DFT results

Crystal  Case  Functional  Shortest adsorbate–surface O–Rh distance [Å]
acetylacetone (enol) adsorbed on bare Rh(111)  coverage 1.01 per nm², intact  vdW-DF2  2.15